{"compound": "exit-channel complex of the gas-phase RuF5 + AlH3 → RuHF4 + AlH2F ligand exchange", "system": "quartet PES", "method": "ωB97X-V", "remark": "a structure keeps a stray imaginary mode", "r(F-Al) for the shorter additional inter-reactant bond [Å]": 1.81, "F–Al Mayer bond order (shorter extra bond linking the reactants)": 0.62, "length of the longer additional bond between the reactants (F-Al) [Å]": 1.82, "Mayer bond order of the longer additional F-Al bond between the two reactants": 0.61, "Hirshfeld partial charge summed over the first reactant's atoms [e]": -0.44, "excess of spin-up over spin-down electrons on the first reactant's atoms": 2.06}